First-principles data

Q: What does r²SCAN give for chlorine trapped by the molybdenum vacancy in Mo3Si (trimolybdenum silicide) (Pm-3n) (Cl next to 6 Mo and 3 Si) (remark: not checked against measurements)?
A: The binding energy of interstitial Cl to the vacancy (positive if they attract, without zero-point energy) is 5.83 eV and the binding energy of interstitial Cl to the vacancy (positive if they attract, with zero-point energy) is 5.85 eV.